First-principles data

the hexagonal Li₃As(0001)/hexagonal Si₃N₄(0001) interface, fit 2 was studied in r2SCAN+rVV10, where its work of separation equals 2.52 J/m², its shortest distance across equals 1.85 Å and its interface dipole equals -2.75 eV.